* cubic diamond (C), point defect Fe_C, charge-neutral: PBEsol (remark: from a small supercell, whose images affect the defect strongly) Fe-C bond length (4 nearest C atoms) 1.73 angstrom, harmonic iron–carbon stretch constant for the 4 closest carbon atoms 27.8 eV/Å²
* 4H-SiC, point defect Fe_C, iron shifted off the quasicubic carbon position in the 4H phase, relaxed geometry, net charge +2, 2 unpaired electrons: PBEsol (remark: from a small supercell, whose images affect the defect strongly; rough, as it relaxed to another structure than r2SCAN's; that move may be an artifact of one k-point) length of each of the 2 shortest Fe–C contacts, counting neighbors of Fe and of its unrelaxed position 2.05 angstrom, distance r(Fe–C) to the 3rd nearest of the C atoms adjacent to Fe or to its site before relaxation 2.09 angstrom, length of each of the 2 shortest Fe–Si contacts, counting neighbors of Fe and of its unrelaxed position 2.17 angstrom, distance r(Fe–Si) to the 3rd nearest of the Si atoms adjacent to Fe or to its site before relaxation 2.17 angstrom, d(Fe–Si) for the 4th closest Si atom among the neighbours of Fe and of its initial site 2.47 angstrom, d(Fe–Si) for the 5th closest Si atom among the neighbours of Fe and of its initial site 3.44 angstrom